First-principles data

With optB88-vdW//rev-vdW-DF2, we obtain for CH2CNHCH/Ru(0001) (remark: the same calculation in rev-vdW-DF2 missed its lab check) a formation energy (gas-phase references: CH4, NH3, H2) of 2.85 eV.